[PBEsol] α-cristobalite SiO2(101) with 4.9 single silanols per nm², band of the symmetric Si-C stretch of CH3 bonded to Si (mixed with the symmetric Si-O stretch of O bonded to two Si; one mode per cell) at the reacting site before the step O-SiMe3* + Sn(NMe2)4 → O-Sn(NMe2)3* + SiMe3(NMe2) (earlier: SiMe3(NMe2) binds at O-H and loses NMe2 as HNMe2), 1.6 nm² cell (remark: such values missed their lab check in r2SCAN+rVV10; less sure, as it couples to atoms that were held): harmonic frequency = 586 cm-1
[HSE06] wurtzite zinc oxide, S(O)–Na(Zn) center, charge 0, spin 1/2, about C3v symmetry, nucleus: Zn with 4 O at 1.96 to 1.98 Å, 4.58 Å from the atom with the most spin, mean of 6 alike (remark: this charge is never the stable one; the isotropic part lacks core polarization): isotropic hyperfine coupling constant of ⁶⁷Zn = -2.27 MHz, b(⁶⁷Zn) (hyperfine convention A∥ = a + 2b) = 0.27 MHz
[r²SCAN] Ta at the Σ3 (112)[1-10] symmetric tilt grain boundary in fcc Ir, substituting on the most compressed Ir site, one solute atom per 0.72 nm² (remark: this method missed its lab check): segregation energy relative to a substitutional site in bulk Ir (negative = favorable segregation) = 0.18 eV
[ωB97M-V/SMD//B3LYP-D4] the aqueous cleavage of the Ta-O bond of TaO(OH)2-OTaO(OH)2 (a cluster model of Ta2O5) by HF2⁻, 3 further explicit waters, etchant at 1 mol/L, a path on which the metal first binds the new group (remark: this method missed its lab check; the change with temperature is unreliable; the metal has fewer neighbors than in many solids, so may react far more easily than its film; the metal may hold too few waters; ωB97M-V's barriers on metals are below measured ones; forms with a further bridge, which can be much lower, were left out): Gibbs energy of activation at 80 °C taken as the largest increase from the reactants or any preceding minimum = 70.3 kJ/mol, log10(k_Eyring/s⁻¹) per bond at 80 °C with 1 mol/L etchant = 2.5
[PBE0-D3(BJ)/SMD//B3LYP-D4] aqueous reaction C2H8O2Si2 (SMILES C[Si]1(C)O[SiH2]O1) + HF → SiF(CH3)2(OSiH2OH), 1 M in pure H2O, no dissociation, no explicit solvent waters (remark: checked against only a few measurements; the continuum hydrates HF too weakly): change in Gibbs energy on reaction at 25 °C = -115.9 kJ/mol
[r²SCAN] tantalum nitride in P-6m2, No. 187, In diffusing by the vacancy mechanism, substituting for N, as a complex with a vacant N site (remark: this method missed its lab check; may not be converged with the cell's size; a structure wasn't relaxed in its final electronic state): Ea for diffusion at constant cv = 3.26 eV
[r²SCAN+rVV10] otherwise H-terminated Si(110), gain peak (mostly the Ge-H stretch of GeH bonded to two Ge and two Si) in the infrared difference spectrum (after less before, reacting groups only, field normal to the surface, 20 cm-1 line width) of the step GeH3* → GeH* + H2(g) (at two bonded surface atoms (Ge-GeH3 and Ge-H)), 1.3 nm² surface cell (remark: not checked against measurements; the product may have lower forms): IR band strength gained per cell, quoted for a single line with the same peak height = 5.3 km/mol
[HSE06-D3(BJ)//r²SCAN+rVV10] (111) surface of SrF2, reaction Sr* + 2 F* + 2 SiBr4(g) → Sr vacancy + SrBr2(g) + 2 SiFBr3(g) at a top Sr atom (originally bonded to 7 F), 1.29 nm² supercell (remark: r2SCAN+rVV10 missed its lab check on which materials etch): overall reaction energy per removed atom = 4.88 eV
[r²SCAN on r²SCAN+rVV10 geometries] hydroxylated monoclinic ZrO2(-111), with 4.5 bridging OH per nm², C atom (bonded to 2 H and 2 C) of intact adsorbed EtCOOH, coverage 0.75 per nm² (remark: at best metastable, as a reacted form is lower; a bond of the surface opens): Q_Bader of C (ground state) = 0.05 e, net Bader charge of the core-ionized carbon atom, core-hole charge included = -1.07 e, extra electrons in the adsorbate's Bader volumes with the core hole relative to the ground state (overestimate of charge transfer) = 0.11
[r²SCAN on r²SCAN+rVV10 geometries] clean m-HfO2(-111), surface Hf atom (bonded to 6 O, and to Cl of the adsorbate; 1.4 Å below the adsorbate-free surface's top heavy atom; one of 4 alike) beside reacted WCl6 (split into Cl5W (on Hf and O) and Cl (on Hf)), coverage 0.76 × 10¹⁴ cm⁻² (remark: other products may be lower): Q_Bader of Hf (ground state) = 2.62 e, net Bader charge of the core-ionized hafnium atom, core-hole charge included = 2.74 e, spread of the Hf 4f7/2 initial-state shifts across like atoms (highest minus lowest) = 0.25 eV
[rev-vdW-DF2] solid Ba(C5Me5)2(thf)2, molecular solid crystallizing in C2/c, primitive cell containing 4 formula units (remark: this method missed its lab check on differences between like compounds; probably too high, as the crystal has no thermal expansion or disorder): solid-to-vapor entropy change at 1 bar and 298 K = 293 J/(mol K)
[ωB97X-D3(BJ)] gas-phase oxidative addition WCp2 + PH3 → WH(PH2)Cp2: P–H distance in the product (broken bond) = 2.68 Å, residual P···H Mayer bond order in the product after cleavage of that bond = 0.00, W-P distance in the product (new bond) = 2.52 Å, Mayer bond order of the product's new tungsten–phosphorus bond = 0.98, W-H distance in the product (new bond) = 1.70 Å, Mayer bond order of the product's new tungsten–hydrogen bond = 0.88
[HSE06 on r²SCAN geometries] a-InGaZnO (In:Ga:Zn = 2:3:1), O atom (neighbours Ga at 1.87 Å (which has 5 O), Ga at 1.92 Å (4 O), Zn at 2.05 Å (5 O); 2.42 Å from the defect) at an O vacancy holding one H (charge -1; as H on metal; the missing O was bonded to 1 In, 2 Ga and 1 Zn; nearest metals Zn at 1.6 Å, Ga at 2.0 Å, Ga at 2.1 Å, In at 2.5 Å and Ga at 2.9 Å) (remark: such values missed their lab check; a learned potential made the glass; it may ionize in a larger cell; metals trap two of the electrons, and in HSE06 such forms are almost never as stable as charge +1): C_Q(¹⁷O) = 5.85 MHz, ηQ = 0.19
[rev-vdW-DF2] pristine (100) face of MgO, ordered monolayer of the sulfonic acid C12H26O3S (R-SO3H → RSO3* + H*, R = dodecyl, H* on a surface anion), 4.55 molecules/nm², 2 per cell (remark: this kind of calculation missed its lab check; such changes were mostly too negative): coating-induced work function change Δφ from the vacuum level shift under flat-band conditions = 1.29 eV
[r²SCAN] polar orthorhombic (Pca21) HfO2 with Y on 6.25% of the cation sites and compensating vacancies on 1.56% of the O sites, (111) film at 0% biaxial strain, one quasi-random Hf30Y2O63 cell, uniform polarization reversal with the polar and spacer layers swapping roles (remark: not checked against measurements): polarisation switching barrier = 64.8 meV per formula unit, energy difference between the reversed and initial states at fixed dopant positions = 15.9 meV per formula unit, Ps along c (ΔP/2) = 47.1 μC cm⁻²
[r²SCAN+rVV10 with HSE06 band edges] Bi3SbTe6 in R-3m, No. 166, point defect Sn(Te), ordered alloy, Wyckoff 6c, site NN: 3 Bi, d_avg = 3.07 Å (remark: spin-orbit coupling matters here, and is left out; this method missed its lab check): (2-/0) CTL above the VBM = 0.26 eV, (2-/0) CTL below the CBM = 0.44 eV